1. Ag2Ge2O3 in R-3m, 1.5 GPa: DFT (PBEsol) cell length a 5.552 Å, c lattice constant 10.99 Å, ρ_calc 6.947 g/cm³, nearest-neighbor distance averaged over all atoms 2.076 Å, shortest bond length from Ag to its first coordination sphere 2.433 Å, longest Ag–neighbour distance in the first coordination sphere 2.776 Å
2. Ge5C3 in P3m1, at 8 GPa: r2SCAN meta-GGA cell length a 3.416 Å, c lattice constant 11.51 Å, ρ_calc 5.700 g/cm³, nearest-neighbor distance averaged over all atoms 1.972 Å, shortest bond length from Ge to its first coordination sphere 1.902 Å, longest Ge–neighbour distance in the first coordination sphere 2.418 Å
3. WHfS2Te2 in P-6m2: rev-vdW-DF2 cell length a 3.527 Å, c lattice constant 13.07 Å, ρ_calc 8.040 g/cm³, nearest-neighbor distance averaged over all atoms 2.655 Å, shortest bond length from Hf to its first coordination sphere 2.567 Å, longest Hf–neighbour distance in the first coordination sphere 2.567 Å
4. Sc2In2AlGaN6 in Pm: DFT (PBE) cell length a 5.537 Å, b-axis length 3.178 Å, c lattice constant 7.674 Å, ρ_calc 6.151 g/cm³, nearest-neighbor distance averaged over all atoms 2.179 Å, angle between the a and c axes of the conventional cell 90.19 deg